Computed values

reaction Co(CH3CH(CH3)NCHCNCH(CH3)CH3)(iPr-dad)* → Co(iPr-dad)* + CH3CH(CH3)NCHCNCH(CH3)CH3* on Co/Si-terminated CoSi(100), iPr-dad: 1,4-diisopropyl-1,4-diazabutadiene; harmonic transition-state theory on r2SCAN+rVV10//rev-vdW-DF2 (remark: the same calculation in rev-vdW-DF2 missed its lab check on barriers; the energy of spin polarization is rev-vdW-DF2's; the saddle has no imaginary mode on a rigid slab; close to its periodic image, so may depend on the cell's size; the barrier may be too low, as DFT didn't follow the whole path; the slab's lower magnetic state isn't used); log10 of the forward rate constant in s⁻¹ at 200 °C: 3.9; log10 of the forward rate constant in s⁻¹ at 300 °C: 5.5; log10 of the forward rate constant in s⁻¹ at 400 °C: 6.6; log10 of the reverse rate constant in s⁻¹ at 300 °C, per site at unit coverages: -1.7
gas-phase reaction SiH3(OEt) → SiH4 + MeCHO; r2SCAN-D4//PBE0-D3(BJ) (remark: not checked against measurements); ΔH^‡(298 K), single step: 275.0 kJ mol⁻¹
TaN (tantalum mononitride) (space group P-6m2), suspended (0001)-oriented film, 1.88 nm in thickness,, atomic layers: 13, termination: Ta on both faces; PBEsol on rescaled r2SCAN geometries (remark: not checked against measurements); excess energy with respect to bulk at 0 K with metallic tantalum as the reference for surplus atoms: 0.242 eV per atom; excess energy per unit nominal surface area at 0 K with metallic tantalum as the reference for surplus atoms: 3.41 J/m2
gas-phase dissociative ionization e⁻ + HfCl3(acac) → HfCl2(acac)⁺ + Cl + 2 e⁻, acac: acetylacetonato; B2GP-PLYP-D3(BJ)//ωB97X-D3(BJ) (remark: not checked against measurements); thermodynamic threshold (T = 0 K): 10.43 eV
ZrO₂ (zirconium dioxide) (space group P4₂/nmc), point defect Sb_Zr; r²SCAN; net atomic charge of Sb from Bader analysis, defect charge state +1: 3.06 e; net atomic charge of Sb from Bader analysis, defect charge state -1: 2.10 e
reaction Al(CH3CH(CH2)CH3)2(N(CH3)2)* → Al(CH3CH(CH2)CH3)2* + N(CH3)2* on Al-terminated Al3Ta(110); harmonic transition-state theory on r2SCAN+rVV10//rev-vdW-DF2 (remark: the same calculation in rev-vdW-DF2 missed its lab check on barriers); log10 of the forward rate constant in s⁻¹ at 200 °C: 5.3; log10 of the forward rate constant in s⁻¹ at 300 °C: 6.8; log10 of the forward rate constant in s⁻¹ at 400 °C: 7.8; log10 of the reverse rate constant in s⁻¹ at 300 °C, per site at unit coverages: 8.1; log₁₀ of the surface reaction probability per collision from the gas phase at 300 °C: 0.0
lone Ni atom on a substrate-free h-BN monolayer having a single vacancy at an B site, at its adsorption site; r2SCAN+rVV10 (remark: this method missed its lab check); atom-to-midplane distance of the sheet: 0.96 Å
C2H4 adsorbed on Sc/Si-terminated ScSi(010) (axes c < a < b); rev-vdW-DF2 (remark: this method missed its lab check); adsorption energy, with more negative values meaning stronger binding: -0.91 eV; formation energy w.r.t. CH₄(g) + H₂(g): 1.44 eV
bare Cu(111) surface, surface Cu atom (bonded to 9 Cu, and to Mo of the adsorbate; level with the adsorbate-free surface's top heavy atom; one of 2 alike) beside the adsorbed product of the step Mo(CO)6 → Mo(CO)5* + CO*, θ = 1.14 nm⁻²; r2SCAN+rVV10 (remark: the product may have lower forms); lower end of the Cu–Cu bond-length range: 2.47 Å; Cu-Cu bond length (max): 2.67 Å; Cu–Mo(ads) bond length: 2.68 Å
gaseous ZrCl(NH2)3⁺, doublet, cation of: triamidochlorozirconium; ωB97X-D3(BJ); Hirshfeld charge on Zr: 0.86 e; Hirshfeld charge on Cl: -0.14 e; minimum Hirshfeld charge of any NH2 ligand: -0.04 e; max q_Hirshfeld(NH2 ligand): 0.34 e; Zr Hirshfeld spin population: -0.01; Cl Hirshfeld spin population: 0.00
AlH(CH₃)₂Cl* dissociation to AlH(CH₃)₂* + Cl* on the IrAl(110) surface exposing both Al and Ir; optB88-vdW//rev-vdW-DF2 (remark: the same calculation in rev-vdW-DF2 missed its lab check; a bond is so stretched that an adsorbate may be little more than its pieces); ETS − EIS, with the adsorbed reactant as initial state: 0.39 eV
SrAl₂H₂ (space group P-3m1), crystal structure from r2SCAN; PBEsol; ρ₀λ product along a (constant mean free path approximation): 85.5 ×10⁻¹⁶ Ω m²; ρ₀λ product along c (constant mean free path approximation): 115 ×10⁻¹⁶ Ω m²; ρ·λ (constant-MFP model, with ρ taken as 3/Tr σ): 93.4 ×10⁻¹⁶ Ω m²
reaction Ir(cod)Cp(g) + 13/2 N2H4(g) → Ir(s) + 13 HCN(g) + 15 H2(g), cod: 1,5-cyclooctadiene; CCSD(T) with measured sublimation enthalpies; reaction enthalpy at 298 K: 9.08 eV
clean Si(001)-(2×1) under −3.0% biaxial strain, reaction Al (adatom) + Si (top layer) → Al (top layer) + Si (adatom) (an adatom's exchange into the top layer), 2.22 nm² surface cell; RPBE//r2SCAN+rVV10 (remark: not checked against measurements); net energy change on reaction, ΔE: 0.31 eV
isolated Tc⁰–Ag⁰ atom pair, lowest state found, referenced to the free atoms; scalar-relativistic Hartree-Fock (remark: not checked against measurements); interatomic potential at 1.4 Å: 41.06 eV; interatomic potential at 1.5 Å: 28.35 eV; interatomic potential at 1.6 Å: 19.98 eV; interatomic potential at 1.8 Å: 9.102 eV; interatomic potential at 2 Å: 4.021 eV; interatomic potential at 2.2 Å: 1.560 eV
Ru (ruthenium metal) (space group P6₃/mmc), uniaxial strain ⊥ (11-20), zero transverse strain; PBEsol; Cauchy stress at 1.2% tensile strain: 7.06 GPa; Cauchy stress at 3% tensile strain: 16.3 GPa; Cauchy stress at 6% tensile strain: 28.4 GPa; Cauchy stress at 9% tensile strain: 36.9 GPa